Formula	Space group	System	Method	Remark	Result
zinc tungsten oxide ZnWO₄	P2/c	Se at the O position (Se_O) (2-fold site), substitution level 1/16	r2SCAN+D3(BJ)-ATM	doubtful: it includes the strain energy of another functional's geometry	substitution energy 4.49 eV
Cd₂SSe	P4̄m2	neutral vacant S site (Va_S), 32-atom supercell	HSEsol	-	calculated widest gap near the Fermi level 1.743 eV; calculated gap between filled and empty levels 1.743 eV
CaGe2As2	R-3m	sheet, 3 layers	HSE06	doubtful: the gap is so narrow that the bands may be crossed or inverted	calculated smallest direct gap 0.285 eV
gold silver germanide Au₅Ag₄Ge	P4/mmm	-	SevenNet-l3i5 (machine-learned potential)	without LO-TO splitting	highest zone-center phonon frequency 148 cm⁻¹
Hf5ZrC4N2	P3m1	Cl substituting for C (site 1 of 4), 1 in 16	r2SCAN	-	density of states within about 0.4 eV of the Fermi level 0.184 states/eV per atom
La₂CoPdGe₂N₂	P4̄m2	-	r2SCAN	-	volume 16.7 Å³ per atom
Ac3La	Pm-3m	-	r2SCAN	-	bulk modulus 22 GPa
(010)-oriented MgY₃Pd₂CuAl₂ surface	Amm2	18.5-Å-thick slab	PBEsol	-	calculated band gap 0.00 eV